lithium copper nickel oxide Li3CuNi2O6 (C2/m)
functional: r2SCAN+U
conduction-band effective mass: 2.70 m0

C10H12N2O6S2 (P2_1/c)
functional: r2SCAN+rVV10
conduction-band effective mass: 1.90 m0